Computed values

WTeSe (space group Pm), two-dimensional structure, layer number N = 1 by LDA (remark: doubtful) => electron affinity 4.9 eV
MoSeTe (space group P63mc), two-dimensional structure, number of layers: 2 by PBE+D3(BJ) (remark: doubtful) => electron affinity 3.4 eV
KO4Cl, (001) slab, approximately 7 Å thick, with S on the outermost O sites by HSE06@PBE => electron affinity 3.3 eV
Sn3SeS2O3, two-dimensional structure by HSE03 (remark: doubtful) => electron affinity 4.3 eV
(100)-oriented Rb2S3 surface (space group Cmc21), slab thickness = 11.0 Å by PBE+D3(BJ) => electron affinity 3.1 eV
ordered Ga0.5Al0.5As, (11-20) slab, roughly 10 Å in thickness, a {110} face of the cubic parent, outermost arsenic substituted with antimony by r2SCAN+D3(BJ) => electron affinity 4.2 eV
PtSnSe4 (space group P2/m), two-dimensional structure, number of layers: 2 by PBEsol => electron affinity 4.7 eV
(11-20)-oriented Zn2CdO3 surface (space group P3m1), slab thickness = 6.7 Å by PBE => electron affinity 4.8 eV
NaYS2 (space group R-3m), (11-20) surface, 7.9 Å film by rSCAN => electron affinity 2.5 eV
ordered In0.5Ga0.5Se (space group Cm), two-dimensional structure, number of layers: 2 by PBE+D3(BJ) => electron affinity 4.4 eV
karrooite (MgTi2O5) (space group Cmcm), (001) surface, 5.1 Å film by WC => electron affinity 3.5 eV
(11-20)-oriented AlGa2AsSb2 surface (space group P3m1), slab thickness = 8.5 Å by LDA => electron affinity 4.2 eV
(11-20)-oriented 2H-AlN surface, slab thickness = 9.4 Å by AM05 => electron affinity 2.8 eV [experimental value: AlN (wurtzite, P63mc): electron affinity = 1.9 eV (298 K)]
CdBiO2Br (space group P21/m), (010) surface, 6.3 Å film by PBEsol => electron affinity 3.1 eV
AgP2BiSe6 (space group R-3), sheet, 2 layers by PBE+D3(BJ) => electron affinity 4.1 eV
As4P3I3 (space group Cm), two-dimensional structure, number of layers: 2 by PBE+D4 (remark: doubtful) => electron affinity 5.2 eV